Relaxed structures from a DFT study of SiHCl3 adsorbed on Si-terminated NiSi2(111) precovered with 5.2 CH2CHCH2 per nm²

They can include metastable forms and reference structures, such as a clean host or a free molecule. Learned potentials proposed many of the starting structures, and made any amorphous part.

A slab (C18H30Ni36Si72), relaxed in rev-vdW-DF2 with the first 54 atoms held:
156
Lattice="11.5344 0 0 -5.7672 9.9891 0 0 0 32.5" pbc="T T F"
Si 0 2.22 6
Si 3.845 2.22 6
Si 7.69 2.22 6
Si -1.922 5.55 6
Si 1.922 5.55 6
Si 5.767 5.55 6
Si -3.845 8.879 6
Si 0 8.879 6
Si 3.845 8.879 6
Ni 1.922 1.11 6.785
Ni 5.767 1.11 6.785
Ni 9.612 1.11 6.785
Ni 0 4.44 6.785
Ni 3.845 4.44 6.785
Ni 7.69 4.44 6.785
Ni -1.922 7.769 6.785
Ni 1.922 7.769 6.785
Ni 5.767 7.769 6.785
Si 0 0 7.57
Si 3.845 0 7.57
Si 7.69 0 7.57
Si -1.922 3.33 7.57
Si 1.922 3.33 7.57
Si 5.767 3.33 7.57
Si -3.845 6.659 7.57
Si 0 6.659 7.57
Si 3.845 6.659 7.57
Si 1.922 1.11 9.139
Si 5.767 1.11 9.139
Si 9.612 1.11 9.139
Si 0 4.44 9.139
Si 3.845 4.44 9.139
Si 7.69 4.44 9.139
Si -1.922 7.769 9.139
Si 1.922 7.769 9.139
Si 5.767 7.769 9.139
Ni 0 0 9.924
Ni 3.845 0 9.924
Ni 7.69 0 9.924
Ni -1.922 3.33 9.924
Ni 1.922 3.33 9.924
Ni 5.767 3.33 9.924
Ni -3.845 6.659 9.924
Ni 0 6.659 9.924
Ni 3.845 6.659 9.924
Si 0 2.22 10.709
Si 3.845 2.22 10.709
Si 7.69 2.22 10.709
Si -1.922 5.55 10.709
Si 1.922 5.55 10.709
Si 5.767 5.55 10.709
Si -3.845 8.879 10.709
Si 0 8.879 10.709
Si 3.845 8.879 10.709
Si -1.914 3.315 12.286
Si 1.959 3.304 12.282
Si 5.8 3.325 12.305
Si 3.876 6.649 12.288
Si -3.821 6.661 12.293
Si 0.027 6.655 12.291
Si -5.733 9.964 12.277
Si -1.881 9.98 12.298
Si 1.951 9.978 12.297
Ni 0.018 2.193 13.007
Ni 3.88 2.212 13.049
Ni -1.904 5.542 13.029
Ni 1.952 5.524 13.016
Ni 5.796 5.563 13.046
Ni 0.038 8.86 13.05
Ni 3.885 8.865 13.021
Ni 7.72 2.205 13.067
Ni -3.803 8.875 13.052
Si 0.018 4.415 13.727
Si 1.952 1.111 13.822
Si 5.793 1.088 13.829
Si 9.636 1.07 13.83
Si 3.89 4.433 13.834
Si 7.694 4.438 13.812
Si -1.886 7.757 13.843
Si 1.973 7.755 13.814
Si 5.798 7.773 13.871
Si 0.024 2.219 15.397
Si 1.95 5.498 15.396
Si 3.919 2.216 15.522
Si 7.715 2.18 15.542
Si -1.887 5.518 15.474
Si 5.785 5.6 15.527
Si 0.092 8.822 15.534
Si 3.907 8.806 15.474
Si -3.728 8.898 15.469
Ni 0.018 4.414 15.96
Ni 5.804 1.047 16.078
Ni 1.964 1.143 16.087
Ni 9.65 1.068 16.083
Ni 3.889 4.444 16.101
Ni 7.714 4.415 16.053
Ni -1.845 7.724 16.109
Ni 2.013 7.679 16.065
Ni 5.899 7.857 16.16
Si 0.034 0.089 16.826
Si -1.884 3.321 16.89
Si 1.934 3.362 16.888
Si -3.768 6.605 16.887
Si 0.085 6.586 16.912
Si 2.002 9.897 16.947
Si 5.794 3.342 16.963
Si -1.888 9.955 16.966
Si 3.243 6.183 17.532
C 5.801 7.688 18.247
C 6.984 6.795 18.615
C 4.427 7.196 18.645
C 1.738 3.944 18.708
C 0.597 6.274 18.735
H 5.964 8.674 18.722
C 9.581 3.088 18.809
C 1.916 5.477 18.816
H -3.442 9.652 18.777
C 7.561 0 18.864
H 5.2 2.087 18.931
H 8.798 2.315 18.874
C 5.769 3.034 18.887
H 3.792 8.068 18.863
C -2.372 9.917 18.855
H 7.1 0.992 18.983
H 6.636 5.816 18.97
H -1.02 2.601 19.138
H 0.757 3.623 19.093
H 0.993 9.284 19.136
H 6.799 2.803 19.198
H 0.74 7.27 19.187
H 3.432 0.953 19.263
H 2.497 3.414 19.306
H -0.217 5.781 19.287
H 8.318 4.791 19.369
H -3.89 7.225 19.383
H -1.699 7.9 19.402
H 9.657 0.352 19.5
H 4.2 4.414 19.582
H 4.492 6.643 19.602
C -2.33 4.232 19.679
C -1.669 8.946 19.732
H 2.355 5.693 19.811
C 2.943 9.884 19.815
C 5.173 3.999 19.851
C -1.701 4.599 20.801
C -1.028 9.249 20.867
C 5.722 4.35 21.02
C 2.878 9.313 21.023
H 4.808 0.288 21.233
H -0.813 4.072 21.162
H 6.695 3.966 21.336
H -2.054 5.442 21.399
H 1.962 8.839 21.385
H -0.549 8.475 21.47
H 5.218 5.045 21.695
H 3.745 9.292 21.686
